CuRhHfSi2 [I-4m2, no. 119] / DFT (r2SCAN) / volume: 14.5 Å³/atom